AuZn$_3$ in #221 by DFT (PBEsol) -> formation energy -0.1 eV/atom; vs measured: AuZn3 (Pm-3n): formation enthalpy = -93.8 kJ/mol (298 K)